Simulation summary

Compound, Space group, Method, Result
ordered Hg₀.₅Cd₀.₅Br₂, "P-4m2, #115", r2SCAN+rVV10, electric field gradient V_zz at Hg -2.22 ×10²¹ V/m²; asymmetry parameter of the electric field gradient at Hg 0.00; Hg NQCC (absolute value) 20.8 MHz; maximum mercury nuclear quadrupole resonance (NQR) frequency 10.4 MHz; electric field gradient V_zz at Cd -0.065 ×10²¹ V/m²
BaTaNiS₃, "P2₁/m, #11", r²SCAN, electric field gradient V_zz at Ta 11.6 ×10²¹ V/m²; asymmetry parameter of the electric field gradient at Ta 0.78; Ta NQCC (absolute value) 891 MHz; maximum tantalum nuclear quadrupole resonance (NQR) frequency 178 MHz
IrPt₇, "Fm-3m, #225", r²SCAN, electric field gradient V_zz at Ir 0.00 ×10²¹ V/m²
EuAu₂Si₂, "I4/mmm, #139", r²SCAN, electric field gradient V_zz at Eu 0.44 ×10²¹ V/m²; Eu NQCC (absolute value) 9.58 MHz; maximum europium nuclear quadrupole resonance (NQR) frequency 2.84 MHz; electric field gradient V_zz at Au -8.68 ×10²¹ V/m²; asymmetry parameter of the electric field gradient at Au 0.01
La2VPt3Ge4, P-4m2, r²SCAN, electric field gradient V_zz at V 0.07 ×10²¹ V/m²; asymmetry parameter of the electric field gradient at V 0.00
Na₂OsF₆, "P-31m, #162", r²SCAN, electric field gradient V_zz at Os -46.0 ×10²¹ V/m²; asymmetry parameter of the electric field gradient at Os 0.00
PtAu2, I4/mmm, r²SCAN, electric field gradient V_zz at Pt -1.42 ×10²¹ V/m²; asymmetry parameter of the electric field gradient at Pt 0.00; electric field gradient V_zz at Au -1.47 ×10²¹ V/m²; asymmetry parameter of the electric field gradient at Au 0.00; Au NQCC (absolute value) 19.4 MHz; maximum gold nuclear quadrupole resonance (NQR) frequency 9.71 MHz
LaAu₂GeSi, "I4mm, #107", r²SCAN, electric field gradient V_zz at La -0.07 ×10²¹ V/m²; La NQCC (absolute value) 0.342 MHz; maximum lanthanum nuclear quadrupole resonance (NQR) frequency 0.073 MHz; electric field gradient V_zz at Au -9.97 ×10²¹ V/m²; asymmetry parameter of the electric field gradient at Au 0.68
Ca2AgAu6, P-3m1, r²SCAN, electric field gradient V_zz at Au -16.4 ×10²¹ V/m²; asymmetry parameter of the electric field gradient at Au 0.56; Au NQCC (absolute value) 218 MHz; maximum gold nuclear quadrupole resonance (NQR) frequency 114 MHz
Sr₈RhCu₂, "C2/m, #12", r2SCAN+rVV10, electric field gradient V_zz at Rh -1.60 ×10²¹ V/m²; asymmetry parameter of the electric field gradient at Rh 0.72; electric field gradient V_zz at Cu 2.55 ×10²¹ V/m²; asymmetry parameter of the electric field gradient at Cu 0.87; Cu NQCC (absolute value) 13.6 MHz; maximum copper nuclear quadrupole resonance (NQR) frequency 7.59 MHz
ZrNiRhIr, "Pmmm, #47", r²SCAN, electric field gradient V_zz at Ir -11.4 ×10²¹ V/m²; asymmetry parameter of the electric field gradient at Ir 0.75
RhPd₂Pt, "P4/mmm, #123", r²SCAN, electric field gradient V_zz at Pt -2.70 ×10²¹ V/m²; asymmetry parameter of the electric field gradient at Pt 0.00
Sr₈PdGa₂, "C2/m, #12", r²SCAN, electric field gradient V_zz at Pd -2.41 ×10²¹ V/m²; asymmetry parameter of the electric field gradient at Pd 0.17; Pd NQCC (absolute value) 38.5 MHz; maximum palladium nuclear quadrupole resonance (NQR) frequency 11.5 MHz; electric field gradient V_zz at Ga -4.83 ×10²¹ V/m²; asymmetry parameter of the electric field gradient at Ga 0.74
Rb3OsO5, Cmcm, r²SCAN, electric field gradient V_zz at Os -53.7 ×10²¹ V/m²; asymmetry parameter of the electric field gradient at Os 0.58; Os NQCC (absolute value) 1116 MHz; maximum osmium nuclear quadrupole resonance (NQR) frequency 588 MHz
Sc₃IrIn₃Si₂, "P-62m, #189", r²SCAN, electric field gradient V_zz at Si -2.37 ×10²¹ V/m²
Pu₅Pt₃, "P6₃/mcm, #193", r²SCAN, electric field gradient V_zz at Pt -11.5 ×10²¹ V/m²; asymmetry parameter of the electric field gradient at Pt 0.60
MgTaRhIr, I-4m2, r²SCAN, electric field gradient V_zz at Ta -2.71 ×10²¹ V/m²
La₂PdPt, "P2₁/m, #11", r²SCAN, electric field gradient V_zz at Pt 13.0 ×10²¹ V/m²; asymmetry parameter of the electric field gradient at Pt 0.35
LaGdOs₂P₂O₂, "P4mm, #99", r²SCAN, electric field gradient V_zz at La 0.00 ×10²¹ V/m²; electric field gradient V_zz at Os 23.1 ×10²¹ V/m²
NpPtGa₅, "P4/mmm, #123", r²SCAN, electric field gradient V_zz at Pt -3.80 ×10²¹ V/m²; asymmetry parameter of the electric field gradient at Pt 0.58
DyAuAl, "Pnma, #62", r²SCAN, electric field gradient V_zz at Au 10.7 ×10²¹ V/m²; asymmetry parameter of the electric field gradient at Au 0.82; Au NQCC (absolute value) 141 MHz; maximum gold nuclear quadrupole resonance (NQR) frequency 78.1 MHz
La₃Pt₂Zn₂Ge₄, "Immm, #71", r²SCAN, electric field gradient V_zz at Pt 39.1 ×10²¹ V/m²; asymmetry parameter of the electric field gradient at Pt 0.20
Mg₃PtAl₃Si₂, "P-62m, #189", r²SCAN, electric field gradient V_zz at Si -0.41 ×10²¹ V/m²
IrZn₂, "P4/mmm, #123", r²SCAN, electric field gradient V_zz at Ir -32.5 ×10²¹ V/m²; asymmetry parameter of the electric field gradient at Ir 0.00; Ir NQCC (absolute value) 642 MHz; maximum iridium nuclear quadrupole resonance (NQR) frequency 321 MHz
Ti₂RhPtCu₂Al₂, "P-4m2, #115", r²SCAN, electric field gradient V_zz at Pt -0.29 ×10²¹ V/m²; asymmetry parameter of the electric field gradient at Pt 0.00
Eu₂RhIrSn₄, "Amm2, #38", r²SCAN, electric field gradient V_zz at Ir -11.1 ×10²¹ V/m²; asymmetry parameter of the electric field gradient at Ir 0.58; Ir NQCC (absolute value) 218 MHz; maximum iridium nuclear quadrupole resonance (NQR) frequency 115 MHz
TlCuHg2F8, P-1, r2SCAN+U, electric field gradient V_zz at Hg -7.21 ×10²¹ V/m²; asymmetry parameter of the electric field gradient at Hg 0.40; Hg NQCC (absolute value) 67.5 MHz; maximum mercury nuclear quadrupole resonance (NQR) frequency 34.6 MHz
AgAuS₂, "P2₁/c, #14", r²SCAN, electric field gradient V_zz at Au 25.0 ×10²¹ V/m²; asymmetry parameter of the electric field gradient at Au 0.29; Au NQCC (absolute value) 331 MHz; maximum gold nuclear quadrupole resonance (NQR) frequency 168 MHz
Remeika phase Nd₃Ir₄Sn₁₃, "Pm-3n, #223", r²SCAN, electric field gradient V_zz at Ir 4.43 ×10²¹ V/m²; asymmetry parameter of the electric field gradient at Ir 0.00; Ir NQCC (absolute value) 87.4 MHz; maximum iridium nuclear quadrupole resonance (NQR) frequency 43.7 MHz
BaPtSn₄, "Cmcm, #63", r²SCAN, electric field gradient V_zz at Pt 4.04 ×10²¹ V/m²; asymmetry parameter of the electric field gradient at Pt 0.26
BaMgIrGa₂, "P4/mmm, #123", r²SCAN, electric field gradient V_zz at Ba -0.15 ×10²¹ V/m²; Ba NQCC (absolute value) 0.852 MHz; maximum barium nuclear quadrupole resonance (NQR) frequency 0.426 MHz
Pt₅SiSb, "P4/mmm, #123", r²SCAN, electric field gradient V_zz at Si 0.34 ×10²¹ V/m²